We ran DFT-r2SCAN on NbV6Ru5 (Cmmm) and found that its niobium electric field gradient (V_zz) is 0.87 ×10²¹ V/m², its EFG asymmetry (Nb) is 0.32, its magnitude of C_Q(Nb) is 6.73 MHz and its max. NQR freq. (Nb) is 1.11 MHz. When YPuI4 (P2/m) is calculated with r²SCAN+rVV10, the V/N is 37.4 Å3/atom. When Al11CaPt (C2/m) is calculated with DFT-r2SCAN, the L* value is 90, the a* is 0.00, the b* value is 0.00 and the CIELAB chroma C* is 0.00. When Li2USe3 (Cmmm) is calculated with r²SCAN shifted to the HSE06 gap, the calculated onset energy in excess of the band gap E_g is 0.10 eV, the direct absorption edge (α = 10 μm⁻¹) is 3.46 eV, the α_direct at λ = 589 nm is 0.00 per μm and the ideal solar cell efficiency η (thickness L = 0.5 μm, direct absorption) is 11.6 %. We ran DFT-r2SCAN on Al2Y3Zn4 (C2/m) and found that its ρλ figure of merit along the worst transport axis is 18.6 ×10⁻¹⁶ Ω m². When FeMgO4V (P41) is calculated with DFT-HSE06, the size of the largest magnetic moment inside any iron atomic sphere is 4.02 μB, the size of the largest magnetic moment inside any vanadium atomic sphere is 1.51 μB and the size of the largest magnetic moment inside any oxygen atomic sphere is 0.20 μB. When CuInSn (C2/m) is calculated with DFT-r2SCAN, the ε″ (interband, 0.5 eV) is 101, the ε″ (interband, 0.75 eV) is 115, the ε″ (interband, 1 eV) is 79, the ε″ (interband, 1.25 eV) is 60, the ε″ (interband, 1.5 eV) is 47 and the ε″ (interband, 2 eV) is 22. When GdC6N9 (Cmcm) is calculated with DFT-r2SCAN, the calculated direct gap E_g^dir is 3.68 eV. We ran r²SCAN+rVV10 on C14H12CuN6NiO2 (C2/c) and found that its net magnetization is 0.03 μB/atom. When C2ScTe2Zr3 (P3m1) is calculated with DFT-r2SCAN, the unscreened plasma energy of the conduction electrons is 2.95 eV, the unscreened plasma energy (minimum over polarisation directions) is 1.87 eV, the energy of the lowest-lying plasmon is 18.36 eV, the solar absorptance α_s (opaque) is 52 %, the VLT (10 nm film) is 41 % and the width of the energy range where the principal components of Re ε differ in sign is 0.00 eV. When AsCa3O6 (Cmc21) is calculated with DFT-r2SCAN, the c-axis hole effective mass is 1.7 m₀ and the hole effective mass along a is 6.7 m₀. We ran DFT-r2SCAN on AgMn4Se8 (F-43m) and found that its PDOS(E_F) of silver 4d orbitals per eV per atom of Ag is 0.10, its PDOS(E_F) of manganese 3d orbitals per eV per atom of Mn is 0.32 and its PDOS(E_F) of selenium 4p orbitals per eV per atom of Se is 0.44. When TaV (P63/mmc) is calculated with DFT-r2SCAN, the E_form is -0.08 eV/atom. We ran DFT-r2SCAN on Ir3Zr (P63/mmc) and found that its ε″ (interband, 0.5 eV) is 70, its ε″ (interband, 0.75 eV) is 46, its ε″ (interband, 1 eV) is 33, its ε″ (interband, 1.25 eV) is 28, its ε″ (interband, 1.5 eV) is 27 and its ε″ (interband, 2 eV) is 28. We ran r²SCAN+SOC on CaF6PbRb2 (Fm-3m) and found that its spin splitting ΔE_VB is 0.00 meV, its spin-splitting parameter α of the valence band is 0.00 eV Å, its conduction-band spin splitting is 0.00 meV and its coefficient α of the linear-in-k spin splitting in the conduction band is 0.00 eV Å. We ran r²SCAN+U on Br8CeSn2Tl (P2/m) and found that its electron effective mass along [101] is 6.9 m₀ and its m_e* (4° from [10−1]) is 45 m₀. We ran DFT-r2SCAN on CdF6Rb3 (P21/c) and found that its net magnetization is 0.10 μB/atom. When PbVI4 (C2/m) is calculated with r²SCAN+U+rVV10, the average spin moment per V atom including induced moments is 3 μB. When Bi4La2Zn (P-4m2) is calculated with r²SCAN+rVV10, the average net Bader charge per La atom is 1.48 e, the average net Bader charge per Zn atom is -0.05 e and the average net Bader charge per Bi atom is -0.73 e. We ran r²SCAN+U on RbAlCrF6 (Imma) and found that its hole effective mass along a is 48 m₀. We ran r²SCAN+rVV10 on Br6Fr2InTl (Fm-3m) and found that its energy above the ground-state hull is 13 meV per atom, its crystal density is 5.40 g/cm3 and its DFT+SOC formation energy is -1.415 eV/atom. We ran DFT-r2SCAN on Fe4Pt5Ag (P4/mmm) and found that its magnitude of m_s(Fe) with SOC is 3.30 μB and its total spin magnetic moment with spin-orbit coupling is 14.48 μB per formula unit. When KAgHgBr6 (P1) is calculated with r²SCAN+rVV10, the calculated direct gap E_g^dir is 1.89 eV and the calculated band gap with SOC is 1.76 eV. When Ag2BS4Sb (Pmn21) is calculated with DFT-r2SCAN, the elastic tensor component C11 is 150 GPa, the elastic tensor component C12 is 35.2 GPa, the elastic tensor component C13 is 38.7 GPa, the elastic tensor component C22 is 80.1 GPa, the elastic tensor component C23 is 35.5 GPa and the elastic tensor component C33 is 108 GPa.